DFT results

Calculations on Sr2TiTaO6 in P4/mmm with SevenNet-0 (machine-learned potential) yield a volume of 13.0 Å³ per atom. Calculations on corundum (alumina) (-3.6% biaxial strain in the (0001) plane, other dimensions held) with LAK yield an electron effective mass of 0.41 electron masses. Calculations on PtPdNi2Si4 in Pm, no. 6 with DFT (PBEsol) yield a density of states within about 0.2 eV of the Fermi level of 0.257 states/eV per atom. Calculations on Sc2InAl2N5 in C2/m, no. 12 with PET-MAD-S 1.6+D3(BJ) (machine-learned potential) yield a formation energy of -1.45 eV per atom. With PET-OMAD-S (machine-learned potential), we obtain for TaV5CN5 in P3m1, no. 156 (remark: without LO-TO splitting) a highest zone-center phonon of 709 cm⁻¹. With revPBE, we obtain for rutile hafnium oxide a computed band gap of 3.99 eV. Experimentally, HfO2 (monoclinic, P21/c) has a band gap of 5.7 eV. Calculations on V6PtPd in P4/mmm, no. 123 (+1% biaxial strain in the (001) plane, other dimensions held) with DFT (PBE) yield a computed band gap of 0.00 eV. With MACE-MPA-0 (machine-learned potential), we obtain for NaLiFe2Bi2 in P4mm a formation energy of 0.08 eV per atom.